First-principles data

tetragonal K$_3$O$_4$F (I4/mmm) by r2SCAN meta-GGA (remark: without LO-TO splitting) -> maximum zone-center phonon frequency (no LO-TO splitting) 1223 cm⁻¹
tetragonal Pd$_2$LaGeSi (I4mm) by r2SCAN meta-GGA (remark: without LO-TO splitting) -> maximum zone-center phonon frequency (no LO-TO splitting) 315 cm⁻¹
NaBiZr2O6 (Imm2) by DFT (PBEsol) -> reciprocal of the direction-averaged inverse hole effective mass 1.677 m₀
tetragonal Zr$_2$La$_2$O$_5$Se$_2$ (I4/mmm), at a pressure of 6 GPa by r2SCAN meta-GGA -> lowest zone-centre optic mode frequency (negative when imaginary) 49.76 cm⁻¹
tetragonal Hg$_3$MgO$_4$ (I4/mmm) by r2SCAN meta-GGA -> volumetric mass density 10.54 g cm⁻³, mean NN distance 2.213 angstrom, a-axis lattice constant 4.561 angstrom, mean distance between the mercury site and the 6 closest atoms 2.483 angstrom
orthorhombic CoB (Cmcm), +1.12% shear, axes [010] and [100] by HSE06 hybrid DFT -> calculated E$_g$ 0.00 eV; vs measured: unstrained CoB (Pnma): band gap = 0 eV (a metal, no gap)
epsilon-TiO, +4.5% biaxial (0001) strain at constant perpendicular cell length by PET-OMat-S (machine-learned potential) -> strain energy E$_s$ 61.39 meV per atom, mean in-plane stress σ$_∥$ (positive = tensile) 18.63 GPa
4H-Ag, ε_[11$\bar{2}$0] = +2.4%, uniaxial by HSE06 hybrid DFT (remark: without LO-TO splitting) -> maximum zone-center phonon frequency (no LO-TO splitting) 152 cm⁻¹
tetragonal RuMoTaTi (P4mm) by PBEsol+SOC (remark: doubtful: it includes the strain energy of another functional's geometry) -> E$_f$ -0.37 eV atom⁻¹
tetragonal InMgBr$_2$Cl (P4/mmm) by DFT-LDA -> atomic volume 25.6 Å^3/atom
cubic Cu$_3$Ti (Fm$\bar{3}$m) by r2SCAN meta-GGA -> atomic volume 12.6 Å^3/atom
tetragonal RuW$_2$Ta$_3$ (P4/mmm) by HSEsol -> calculated E$_g$ 0.00 eV
CsCuAlF6 (C2) by DFT (PBEsol) -> lowest zone-centre optic mode frequency (negative when imaginary) 57.24 cm⁻¹
Ga6AlN7 (R3m) by r2SCAN meta-GGA -> reciprocal of the direction-averaged inverse hole effective mass 0.496 m₀
monoclinic CuK$_2$F$_2$Br$_2$ (C2/m) by PBEsol+U (remark: doubtful) -> average electron effective mass 3.18 m₀
orthorhombic Mg$_4$STe$_3$ (Pmn2$_1$) by DFT (PBEsol) -> average electronic part of the relative permittivity 5.377, zero-frequency electronic refractive index (directional average) 2.319
triclinic Zn$_2$AlSbSO$_5$ (P1) by HLE17 (remark: doubtful) -> reciprocal of the direction-averaged inverse hole effective mass 1.213 m₀
tetragonal Li$_2$Te (P4/nmm) by SCAN -> calculated E$_g$ 2.47 eV
rhombohedral SnTiZnMgO$_6$ (R3) by RPA@r2SCAN -> mixing energy relative to Zn$_2$TiSnO$_6$ and Mg$_2$TiSnO$_6$ in the R3 structure -6.885 meV per atom
monoclinic InAgCu$_3$ (Cm) by DFT (PBEsol) -> atomic volume 14.3 Å^3/atom
cubic OsTiTe (F$\bar{4}$3m) by QSGW -> calculated E$_g$ 1.10 eV
trigonal Al$_2$InN$_3$ (P3m1), ε = +2% along [0001], all other strain components zero by DD-PBE0 -> calculated direct gap E$_g$,dir 2.196 eV
monoclinic Ga$_3$AlMg$_2$O$_8$ (Cm) by MACE-MPA-0+D3(BJ) (machine-learned potential) -> transverse acoustic velocity v$_T$ in polycrystalline form 4.281 km/s, Θ$_D$ (elastic) 676.6 K
tetragonal In$_6$NbTiSc$_4$ (I4/mmm) by HSE06 hybrid DFT -> E$_f$ -0.40 eV atom⁻¹